r²SCAN+rVV10 predicts that C21H14ClNO (P-1, No. 2) has an average volume per atom of 10.0 Å³ per atom.